DFT results

CdZnTeSe in I212121, #24 by HSE06+SOC → undoped carriers of each sign (900 K) 2.5e+15 per cm³
Cs2PdF6 in Fm-3m, #225, electrons by HSE06+SOC → Seebeck coefficient at 900 K (doping 1e+18 per cm³) -813 μV/K, Seebeck coefficient at 900 K (doping 1e+19 per cm³) -615 μV/K, Seebeck coefficient at 900 K (doping 1e+20 per cm³) -416 μV/K, Seebeck coefficient at 900 K (doping 1e+21 per cm³) -216 μV/K
Li4SrP2 in R-3m, #166, electrons by HSE06+SOC → Seebeck coefficient at 900 K (doping 1e+18 per cm³) -670 μV/K, Seebeck coefficient at 900 K (doping 1e+19 per cm³) -472 μV/K, Seebeck coefficient at 900 K (doping 1e+20 per cm³) -278 μV/K, Seebeck coefficient at 900 K (doping 1e+21 per cm³) -113 μV/K
brannerite-type ZnV2O6 in C2/m, #12, electrons by r2SCAN+SOC → Seebeck coefficient at 900 K (doping 1e+18 per cm³) -892 μV/K, Seebeck coefficient at 900 K (doping 1e+19 per cm³) -694 μV/K, Seebeck coefficient at 900 K (doping 1e+20 per cm³) -495 μV/K, Seebeck coefficient at 900 K (doping 1e+21 per cm³) -297 μV/K